Calculated properties

According to DFT-PBE, CGeSi10 (space group Cm) has a mean bond length between the C site and its 4 nearest neighbours of 2.079 Å.